{"compound": "rhombohedral KS₂Sb", "space_group": "R3̄m, no. 166", "method": "GGA-PBE", "Hill-averaged shear modulus GH [GPa]": 23.87, "VRH-averaged elastic modulus E [GPa]": 59.63, "C11 [GPa]": 77.22, "C12 [GPa]": 20.39, "C13 [GPa]": 24.08}
{"compound": "Cs4BiSbCl12", "space_group": "P-3m1", "method": "MACE-MPA-0 (machine-learned potential)", "Hill-averaged shear modulus GH [GPa]": 3.04, "VRH-averaged elastic modulus E [GPa]": 7.72, "C11 [GPa]": 12.12, "C12 [GPa]": 2.15, "C13 [GPa]": 3.11, "C33 [GPa]": 9.47}
{"compound": "HfZrN2", "space_group": "P4/nmm", "method": "PET-MAD-S 1.6 (machine-learned potential)", "Hill-averaged shear modulus GH [GPa]": 133.0, "VRH-averaged elastic modulus E [GPa]": 331.2, "C11 [GPa]": 384.5, "C12 [GPa]": 191.5, "C13 [GPa]": 75.87, "C33 [GPa]": 492.0}
{"compound": "trigonal cadmium mercury zinc telluride (CdHgZnTe₃)", "space_group": "P3m1, no. 156", "method": "Stillinger-Weber (force field)", "Hill-averaged shear modulus GH [GPa]": 17.92, "VRH-averaged elastic modulus E [GPa]": 47.63, "C11 [GPa]": 76.83, "C12 [GPa]": 35.69, "C13 [GPa]": 30.87, "C33 [GPa]": 70.67}
{"compound": "monoclinic Co-Al compound Co₃Al₄", "space_group": "C2/m, no. 12", "method": "MEAM (force field)", "remark": "doubtful: it relaxed to a cell whose proportions differ from the given one's by over 8%", "Hill-averaged shear modulus GH [GPa]": 54.97, "VRH-averaged elastic modulus E [GPa]": 142.3}
{"compound": "monoclinic lanthanum yttrium lutetium oxide (LaYLu₂O₆)", "space_group": "Pm, no. 6", "method": "SevenNet-l3i5 (machine-learned potential)", "Hill-averaged shear modulus GH [GPa]": 41.44, "VRH-averaged elastic modulus E [GPa]": 112.7, "Hill-averaged Poisson ratio": 0.359, "aggregate compressional wave velocity VP [km s⁻¹]": 4.873, "polycrystalline shear wave velocity [km s⁻¹]": 2.282, "Debye temperature from elastic constants [K]": 316.9}
{"compound": "monoclinic AlO₆Sb₂Sc", "space_group": "C2/m, no. 12", "method": "PET-OMat-S (machine-learned potential)", "Hill-averaged shear modulus GH [GPa]": 68.81, "VRH-averaged elastic modulus E [GPa]": 172.6, "Hill-averaged Poisson ratio": 0.254, "aggregate compressional wave velocity VP [km s⁻¹]": 6.271, "polycrystalline shear wave velocity [km s⁻¹]": 3.601, "Debye temperature from elastic constants [K]": 508.1}
{"compound": "TiGeSi4N8", "space_group": "F-43m", "method": "GGA-PBEsol", "Hill-averaged shear modulus GH [GPa]": 170.7, "VRH-averaged elastic modulus E [GPa]": 424.2, "C11 [GPa]": 425.7, "C12 [GPa]": 198.6, "C44 [GPa]": 224.4}
{"compound": "rhombohedral yttrium lutetium oxide (YLuO₃)", "space_group": "R32, no. 155", "method": "MACE-MPA-0+D3(BJ) (machine-learned potential)", "Hill-averaged shear modulus GH [GPa]": 69.56, "VRH-averaged elastic modulus E [GPa]": 180.6, "C11 [GPa]": 270.4, "C12 [GPa]": 134.6, "C13 [GPa]": 93.01, "C33 [GPa]": 193.9}
{"compound": "monoclinic hafnium niobium aluminum silicide (Hf₃NbAlSi₃)", "space_group": "Pm, no. 6", "method": "PET-OMAD-S (machine-learned potential)", "Hill-averaged shear modulus GH [GPa]": 85.25, "VRH-averaged elastic modulus E [GPa]": 213.4}
{"compound": "rhombohedral ordered Na₀.₅Li₀.₅TaO₃", "space_group": "R32, no. 155", "method": "MACE-MPA-0 (machine-learned potential)", "Hill-averaged shear modulus GH [GPa]": 85.79, "VRH-averaged elastic modulus E [GPa]": 213.8, "C11 [GPa]": 264.4, "C12 [GPa]": 55.99, "C13 [GPa]": 92.31, "C33 [GPa]": 256.1}
{"compound": "Pt2Pd2GeSi", "space_group": "Pmmm", "method": "SevenNet-l3i5 (machine-learned potential)", "Hill-averaged shear modulus GH [GPa]": 28.16, "VRH-averaged elastic modulus E [GPa]": 79.91, "Hill-averaged Poisson ratio": 0.419, "aggregate compressional wave velocity VP [km s⁻¹]": 4.118, "polycrystalline shear wave velocity [km s⁻¹]": 1.539, "Debye temperature from elastic constants [K]": 204.7}
{"compound": "monoclinic scandium lead tantalum oxide (ScPb₂TaO₆)", "space_group": "C2/m, no. 12", "method": "PET-OMat-S (machine-learned potential)", "Hill-averaged shear modulus GH [GPa]": 70.69, "VRH-averaged elastic modulus E [GPa]": 183.7, "Hill-averaged Poisson ratio": 0.299, "aggregate compressional wave velocity VP [km s⁻¹]": 5.258, "polycrystalline shear wave velocity [km s⁻¹]": 2.815, "Debye temperature from elastic constants [K]": 391.1}
{"compound": "Mo2S3Se", "space_group": "P3m1", "method": "PBE+D3(BJ)", "Hill-averaged shear modulus GH [GPa]": 44.86, "VRH-averaged elastic modulus E [GPa]": 108.2, "C11 [GPa]": 220.0, "C12 [GPa]": 51.18, "C13 [GPa]": 11.72}
{"compound": "tetragonal strontium hafnium lead oxide (Sr₂HfPbO₆)", "space_group": "P4/mmm, no. 123", "method": "SevenNet-l3i5 (machine-learned potential)", "Hill-averaged shear modulus GH [GPa]": 72.91, "VRH-averaged elastic modulus E [GPa]": 184.7, "C11 [GPa]": 268.8, "C12 [GPa]": 68.19, "C13 [GPa]": 63.92, "C33 [GPa]": 257.9}
{"compound": "rhombohedral Pt-Ag-Cu compound PtAgCu₃", "space_group": "R3m, no. 160", "method": "MACE-MPA-0 (machine-learned potential)", "Hill-averaged shear modulus GH [GPa]": 50.37, "VRH-averaged elastic modulus E [GPa]": 134.9, "C11 [GPa]": 236.6, "C12 [GPa]": 111.5, "C13 [GPa]": 87.88, "C33 [GPa]": 218.5}